Simulation summary

At the PBEsol level, HfZr<sub>4</sub> (space group Immm) shows a D<sub>calc</sub> of 8.196 g cm⁻³, an average distance from each atom to its closest neighbor of 2.916 Å, a lattice parameter a of 3.092 Å, a b-axis lattice constant of 5.019 Å and a unit cell dimension c of 14.19 Å. At the r2SCAN level, TiGe<sub>2</sub> (space group P6<sub>2</sub>22) shows a D<sub>calc</sub> of 6.772 g cm⁻³, an average distance from each atom to its closest neighbor of 2.668 Å, a lattice parameter a of 4.918 Å, a unit cell dimension c of 6.782 Å and a Ge-site bond length averaged over the 10 nearest neighbours of 2.771 Å. Experimentally, TiGe2 (TiSi2 type, Fddd) has a density of 6.69 g/cm³ (X-ray). According to r2SCAN, V<sub>2</sub>Fe (space group P-3m1) has a D<sub>calc</sub> of 7.329 g cm⁻³, an average distance from each atom to its closest neighbor of 2.468 Å, a lattice parameter a of 4.072 Å, a unit cell dimension c of 4.977 Å and a Fe-site bond length averaged over the 8 nearest neighbours of 2.492 Å. At the r2SCAN level, Ba3MgSe4 (space group Pm-3m) shows a D<sub>calc</sub> of 4.639 g cm⁻³, an average distance from each atom to its closest neighbor of 3.229 Å, a lattice parameter a of 6.457 Å, an average distance from Mg to its 6 nearest neighbors of 3.229 Å and an average distance from Ba to its 6 nearest neighbors of 3.229 Å. According to r2SCAN, Ru<sub>3</sub>Pt (space group Pm-3m) has a D<sub>calc</sub> of 14.88 g cm⁻³, an average distance from each atom to its closest neighbor of 2.699 Å, a lattice parameter a of 3.817 Å and a Ru-site bond length averaged over the 12 nearest neighbours of 2.699 Å. According to r2SCAN, KBiTe<sub>2</sub> (space group R-3m) has a D<sub>calc</sub> of 5.610 g cm⁻³, an average distance from each atom to its closest neighbor of 3.263 Å, a lattice parameter a of 4.564 Å, a unit cell dimension c of 24.77 Å and a K-site bond length averaged over the 6 nearest neighbours of 3.543 Å. According to r2SCAN, GeSiO4 (space group Cmmm) has a D<sub>calc</sub> of 5.332 g cm⁻³, an average distance from each atom to its closest neighbor of 1.804 Å, a lattice parameter a of 6.047 Å, a b-axis lattice constant of 6.112 Å, a unit cell dimension c of 2.776 Å and a Ge-site bond length averaged over the 6 nearest neighbours of 1.876 Å. According to r2SCAN, AgSb (space group Amm2) has a D<sub>calc</sub> of 7.973 g cm⁻³, an average distance from each atom to its closest neighbor of 2.874 Å, a lattice parameter a of 3.193 Å, a b-axis lattice constant of 13.72 Å, a unit cell dimension c of 6.550 Å and a Sb-site bond length averaged over the 7 nearest neighbours of 3.044 Å. According to r2SCAN, TaNb<sub>2</sub>TiC<sub>4</sub> (space group P3m1) has a D<sub>calc</sub> of 7.572 g cm⁻³, an average distance from each atom to its closest neighbor of 2.107 Å, a lattice parameter a of 3.649 Å, a unit cell dimension c of 8.801 Å and a Ti-site bond length averaged over the 4 nearest neighbours of 2.114 Å. According to r2SCAN, Na<sub>2</sub>Cu<sub>2</sub>ZrO<sub>4</sub> (space group C2/m) has a D<sub>calc</sub> of 4.684 g cm⁻³, an average distance from each atom to its closest neighbor of 1.936 Å, a lattice parameter a of 11.67 Å, a b-axis lattice constant of 3.303 Å, a unit cell dimension c of 8.350 Å and a conventional unit-cell parameter β of 133.7 degrees. At the r2SCAN level, Zr<sub>2</sub>PtSi<sub>2</sub> (space group P4/mbm) shows a D<sub>calc</sub> of 8.566 g cm⁻³, an average distance from each atom to its closest neighbor of 2.537 Å, a lattice parameter a of 6.383 Å, a unit cell dimension c of 4.128 Å and a Pt-site bond length averaged over the 4 nearest neighbours of 2.500 Å. At the r2SCAN level, B<sub>7</sub>As<sub>2</sub>Sb<sub>5</sub> (space group R3m) shows a D<sub>calc</sub> of 5.874 g cm⁻³, an average distance from each atom to its closest neighbor of 2.180 Å, a lattice parameter a of 3.626 Å, a unit cell dimension c of 62.14 Å and a B-site bond length averaged over the 4 nearest neighbours of 2.221 Å.